SnZrSr2O6 (space group P4/m), +0.5% biaxial strain in the (110) plane | DFT-PBEsol | strain normal to the (110) plane -0.285 %